r2SCAN+U run on InVO₃ (space group No. 13) finished: largest local moment = 1.53 μB, μ_0M_s = 0.00 T, ferromagnetic stabilization energy relative to the lowest competing magnetic order = -31 meV per magnetic atom
HSE06 run on NiAlBO₄ (space group No. 62) finished: largest local moment = 1.72 μB, μ_0M_s = 0.00 T, ferromagnetic stabilization energy relative to the lowest competing magnetic order = -3 meV per magnetic atom
r2SCAN+U run on Cr₂ZrO₄ (space group No. 88) finished: largest local moment = 2.83 μB, μ_0M_s = 0.00 T, ferromagnetic stabilization energy relative to the lowest competing magnetic order = -363 meV per magnetic atom
r2SCAN+rVV10 run on VBSeS₃ (space group No. 12) (remark: the magnetic order is undecided) finished: largest local moment = 1.69 μB, μ_0M_s = 0.00 T, absolute value of the spin polarization at EF = 0.00 %, ferromagnetic stabilization energy relative to the lowest competing magnetic order = -3 meV per magnetic atom
r2SCAN+rVV10 run on NiScGa₂S₅ (space group No. 160) finished: largest local moment = 0.94 μB, μ_0M_s = 0.07 T, absolute value of the spin polarization at EF = 41 %, ferromagnetic stabilization energy relative to the lowest competing magnetic order = 7 meV per magnetic atom
r2SCAN run on CrNb8VO7 (space group P4/mmm) (remark: the magnetic order is undecided) finished: largest local moment = 1.14 μB, μ_0M_s = 0.08 T, absolute value of the spin polarization at EF = 25 %, ferromagnetic stabilization energy relative to the lowest competing magnetic order = 9 meV per magnetic atom
r2SCAN+rVV10 run on CrVTe4 (space group Pmn21) finished: largest local moment = 2.99 μB, μ_0M_s = 0.38 T, absolute value of the spin polarization at EF = 33 %, ferromagnetic stabilization energy relative to the lowest competing magnetic order = 12 meV per magnetic atom
HSE06+D3 run on Cu₂CoSe₃ (space group No. 9) (remark: the magnetic order is undecided) finished: largest local moment = 2.31 μB, μ_0M_s = 0.10 T, ferromagnetic stabilization energy relative to the lowest competing magnetic order = 43 meV per magnetic atom
r2SCAN+rVV10 run on BiCu₃O₄ (space group No. 10) finished: largest local moment = 0.60 μB, μ_0M_s = 0.00 T, ferromagnetic stabilization energy relative to the lowest competing magnetic order = -36 meV per magnetic atom
r2SCAN run on Ni₂Pd₃ (space group No. 139) finished: largest local moment = 1.03 μB, μ_0M_s = 0.51 T, absolute value of the spin polarization at EF = 77 %, ferromagnetic stabilization energy relative to the lowest competing magnetic order = 9.7 meV per magnetic atom
r2SCAN run on Ba5C2F2 (space group P21/m) (remark: the magnetic order is undecided) finished: largest local moment = 0.11 μB, μ_0M_s = 0.02 T, absolute value of the spin polarization at EF = 9 %
r2SCAN run on Ba₂V₅Sb₅ (space group No. 87) (remark: the magnetic order is undecided) finished: largest local moment = 2.51 μB, μ_0M_s = 0.00 T, absolute value of the spin polarization at EF = 0.00 %, ferromagnetic stabilization energy relative to the lowest competing magnetic order = -3 meV per magnetic atom
r2SCAN run on Mn₃Cu₃Ge₂ (space group No. 187) finished: largest local moment = 3.46 μB, μ_0M_s = 0.00 T, absolute value of the spin polarization at EF = 0.00 %, ferromagnetic stabilization energy relative to the lowest competing magnetic order = -139 meV per magnetic atom
r2SCAN+rVV10 run on BiMoSbSe5 (space group R3m) finished: largest local moment = 0.81 μB, μ_0M_s = 0.00 T, absolute value of the spin polarization at EF = 0.00 %, ferromagnetic stabilization energy relative to the lowest competing magnetic order = -10 meV per magnetic atom
r2SCAN run on LuMn₂GaGe (space group No. 107) finished: largest local moment = 3.49 μB, μ_0M_s = 0.00 T, absolute value of the spin polarization at EF = 0.00 %, ferromagnetic stabilization energy relative to the lowest competing magnetic order = -109.4 meV per magnetic atom
r2SCAN+U run on Co₂As₂O₇ (space group No. 143) finished: largest local moment = 2.57 μB, μ_0M_s = 0.00 T, ferromagnetic stabilization energy relative to the lowest competing magnetic order = -10 meV per magnetic atom
r2SCAN run on CuFe₅N₄ (space group No. 25) finished: largest local moment = 3.12 μB, μ_0M_s = 0.29 T, absolute value of the spin polarization at EF = 17 %, ferromagnetic stabilization energy relative to the lowest competing magnetic order = -488 meV per magnetic atom
r2SCAN run on SrSc₂O₂ (space group No. 123) finished: largest local moment = 0.11 μB, μ_0M_s = 0.00 T, absolute value of the spin polarization at EF = 0.00 %
r2SCAN run on HoMnFeCP (space group No. 12) (remark: 4f moments left out) finished: largest local moment = 2.31 μB, μ_0M_s = 0.00 T, absolute value of the spin polarization at EF = 0.00 %, ferromagnetic stabilization energy relative to the lowest competing magnetic order = -15 meV per magnetic atom
r2SCAN run on Fe₄N (space group No. 194) finished: largest local moment = 3.12 μB, μ_0M_s = 2.36 T, absolute value of the spin polarization at EF = 50 %, ferromagnetic stabilization energy relative to the lowest competing magnetic order = 29 meV per magnetic atom; vs lab value: Fe4N (cubic, Pm-3m): saturation magnetisation 1.89 T (298 K); Fe4N (fcc, Pm-3m): ordered moment 2.98 μB (for Fe, 300 K, one of two Fe sublattices)
r2SCAN run on Cu5RuO4 (space group P21/m) (remark: the magnetic order is undecided) finished: largest local moment = 1.06 μB, μ_0M_s = 0.00 T, absolute value of the spin polarization at EF = 0.00 %, ferromagnetic stabilization energy relative to the lowest competing magnetic order = -51 meV per magnetic atom
r2SCAN run on RbNaCoMnSe₃ (space group No. 36) finished: largest local moment = 4.13 μB, μ_0M_s = 0.00 T, absolute value of the spin polarization at EF = 0.00 %, ferromagnetic stabilization energy relative to the lowest competing magnetic order = -95 meV per magnetic atom
r2SCAN run on Ba₂RuNbO₆ (space group No. 141) finished: largest local moment = 0.60 μB, μ_0M_s = 0.09 T, absolute value of the spin polarization at EF = 100 %, ferromagnetic stabilization energy relative to the lowest competing magnetic order = 7 meV per magnetic atom
r2SCAN run on Mn3RuSi (space group R3m) finished: largest local moment = 3.52 μB, μ_0M_s = 0.00 T, absolute value of the spin polarization at EF = 0.00 %
r2SCAN+rVV10 run on tetragonal FeSe finished: largest local moment = 3.05 μB, μ_0M_s = 0.00 T, ferromagnetic stabilization energy relative to the lowest competing magnetic order = -339.1 meV per magnetic atom
r2SCAN+rVV10 run on PtVSbS₆ (space group No. 2) finished: largest local moment = 1.59 μB, ferromagnetic stabilization energy relative to the lowest competing magnetic order = -12 meV per magnetic atom
r2SCAN+U+rVV10 run on GeW₂O₇ (space group No. 4) finished: largest local moment = 0.40 μB, μ_0M_s = 0.00 T, ferromagnetic stabilization energy relative to the lowest competing magnetic order = -11 meV per magnetic atom
r2SCAN run on LiWN2 (space group P63/mmc) (remark: the magnetic order is undecided) finished: largest local moment = 0.17 μB, μ_0M_s = 0.16 T, absolute value of the spin polarization at EF = 56 %, ferromagnetic stabilization energy relative to the lowest competing magnetic order = 2 meV per magnetic atom
r2SCAN+U run on Li₂MnGeO₄ (space group No. 31) finished: largest local moment = 4.07 μB, μ_0M_s = 0.00 T, ferromagnetic stabilization energy relative to the lowest competing magnetic order = -4.1 meV per magnetic atom
r2SCAN+U run on SrMnGa2O6 (space group P21/c) (remark: the magnetic order is undecided) finished: largest local moment = 2.65 μB, μ_0M_s = 0.00 T, ferromagnetic stabilization energy relative to the lowest competing magnetic order = 0.0 meV per magnetic atom
r2SCAN+U run on Zn₄Fe₁₁O₂₀ (space group No. 88) finished: largest local moment = 4.02 μB, μ_0M_s = 0.00 T, ferromagnetic stabilization energy relative to the lowest competing magnetic order = -32 meV per magnetic atom
r2SCAN run on Mn2IrGe (space group P4/mmm) finished: largest local moment = 3.69 μB, μ_0M_s = 0.00 T, absolute value of the spin polarization at EF = 0.00 %, ferromagnetic stabilization energy relative to the lowest competing magnetic order = -120 meV per magnetic atom